Ce-Ir-Cu compound CeIrCu (Imma) by r²SCAN -> shear modulus 49 GPa, Young's modulus 133 GPa
Ca-Ga-Al compound Ca3Ga3Al (C2/m) by r²SCAN -> shear modulus 31 GPa, Young's modulus 76 GPa
Ti5NbC3 (titanium niobium carbide) (C2/m) by r²SCAN -> shear modulus 51 GPa, Young's modulus 138 GPa
TiTa3C4 (titanium tantalum carbide) (Pm-3m) by r²SCAN -> shear modulus 235 GPa, Young's modulus 568 GPa